First-principles data

AgCa2YSe4 (I4/mmm) / GGA-PBEsol / net magnetic moment μ 0.0 μ_B/atom
TiVBr2Cl2 (P2/c) / r²SCAN+U+rVV10 / net magnetic moment μ 0.0 μ_B/atom
K3Ca2MnBi3 (P4/nmm) / r²SCAN / net magnetic moment μ 0.0 μ_B/atom
WRhB (Pnma) / GGA-PBE / net magnetic moment μ 0.0 μ_B/atom
nickel orthotellurate (Ni3TeO6) (P-1) / r²SCAN+U / net magnetic moment μ 0.0 μ_B/atom
Ca2VO4 (P4_2/ncm) / HSE / net magnetic moment μ 0.0 μ_B/atom
LiTiMnH6 (F-43m) / GGA-PBEsol / net magnetic moment μ 0.0 μ_B/atom
Na2BaW2O8 (P-3) / r²SCAN / net magnetic moment μ 0.0 μ_B/atom